First-principles data

pseudolyonsite (copper(II) orthovanadate) | DFT-r2SCAN | net magnetic moment μ 0.00 μB per atom
CdZnTe2 (space group I-42d), (102) surface, ending in Te over Cd2Zn2Te2 | r²SCAN+rVV10 | out-of-plane displacement of outer tellurium atoms (positive away from the slab centre) 0.21 Å